Calculated properties

Compound & Symmetry & System & Functional & Remark & Formation energy [eV per atom] & lab value \\
\hline
tetragonal InBiOS$_{2}$ & P4/nmm & - & r²SCAN+rVV10 & - & -1.00 & - \\
monoclinic Sb$_{4}$S$_{2}$TeSeCl$_{4}$ & Cm & - & LDA & doubtful: it includes the strain energy of another functional's geometry & -0.56 & - \\
tetragonal AuMnAgAsTe$_{4}$ & I$\bar{4}$ & - & LAK & doubtful: it includes the strain energy of another functional's geometry & -0.14 & - \\
orthorhombic Ga$_{3}$Ti$_{5}$ & Cmmm & - & r2SCAN & - & -0.44 & - \\
trigonal SnWS$_{2}$Se$_{2}$ & P$\bar{3}$m1 & - & r²SCAN+rVV10 & - & -0.41 & - \\
trigonal SnCuAg$_{2}$ & P3m1 & - & LAK & doubtful: it includes the strain energy of another functional's geometry & 0.28 & - \\
rhombohedral CaPb$_{4}$Te$_{5}$ & R$\bar{3}$m & - & SCAN & doubtful: it includes the strain energy of another functional's geometry & -0.66 & - \\
orthorhombic Lu$_{2}$S$_{2}$Te & Immm & - & rSCAN & doubtful: it includes the strain energy of another functional's geometry & -2.08 & - \\
orthorhombic Ga$_{2}$Pt$_{4}$CdMg & Cmmm & - & HSE06 & doubtful: it includes the strain energy of another functional's geometry & -0.73 & - \\
trigonal Co$_{3}$Fe$_{7}$ & P3m1 & - & r2SCAN & - & 0.13 & - \\
monoclinic In$_{3}$S$_{4}$ & C2/m & - & LDA & - & -0.65 & - \\
tetragonal SnCaS$_{2}$ & P4/nmm & initial symmetry P21/m & LDA & doubtful: it includes the strain energy of another functional's geometry & -1.42 & - \\
tetragonal Ga$_{2}$Cu$_{2}$Y & P4/nmm & - & SevenNet-0 (machine-learned potential) & - & -0.46 & - \\
hexagonal ZrHfSiP & P$\bar{6}$m2 & - & rSCAN & doubtful: it includes the strain energy of another functional's geometry & -1.07 & - \\
rock-salt HgO & - & rock-salt (B1) input geometry & LDA & - & -0.44 & HgO (Pnma): formation enthalpy -0.4705 eV/atom (298 K) \\
trigonal PtHf$_{3}$S$_{7}$Se & P3m1 & - & rev-vdW-DF2 & - & -1.37 & - \\
cubic SnCr$_{3}$ & Pm$\bar{3}$n & - & HSE06 & doubtful: it includes the strain energy of another functional's geometry & 1.16 & - \\
hexagonal TiBiO$_{3}$ & P6$_{3}$/mmc & - & SevenNet-0 (machine-learned potential) & - & -2.04 & - \\
orthorhombic AlGa$_{3}$Hf$_{4}$ & Pmm2 & - & PBEsol & - & -0.51 & - \\
In2SnI6 & R3 & - & r2SCAN & doubtful: it includes the strain energy of another functional's geometry & -0.72 & - \\
tetragonal Ga$_{2}$MgCoSr & P4/mmm & - & PBEsol & - & -0.28 & - \\
Rb2SnClBr5 & I4mm & - & SCAN+rVV10 & - & -1.59 & - \\
monoclinic Ga$_{4}$S$_{4}$TeSe & Cm & - & rev-vdW-DF2 & - & -0.55 & - \\
monoclinic Zn$_{2}$CdMg$_{3}$S$_{6}$ & Cm & - & PET-OMAD-S (machine-learned potential) & - & -1.08 & - \\
tetragonal CoLaGe & P4/nmm & magnetic ordering: ferromagnetic & HSE06 & doubtful: it includes the strain energy of another functional's geometry & -0.63 & - \\
Fe4TiSi3 & P4/mmm & - & r2SCAN & - & -0.42 & - \\
monoclinic MnGeO$_{4}$ & C2/m & - & r²SCAN+rVV10 & - & -1.85 & - \\
rhombohedral Ti$_{8}$SiC$_{3}$ & R$\bar{3}$m & - & vdW-DF-cx & doubtful: it includes the strain energy of another functional's geometry & -0.49 & - \\
trigonal Nb$_{2}$V$_{2}$CN & P3m1 & - & RPA@r²SCAN & - & -0.67 & - \\
tetragonal CaSb$_{2}$O$_{4}$ & I4/mmm & - & SCAN & - & -1.80 & - \\
rhombohedral ZnRh$_{4}$Zr$_{2}$Ti & R$\bar{3}$m & - & PET-MAD-S 1.6 (machine-learned potential) & - & -0.84 & - \\
orthorhombic SnSr$_{2}$O$_{4}$ & Cmce & - & LDA & doubtful: it includes the strain energy of another functional's geometry & -2.75 & - \\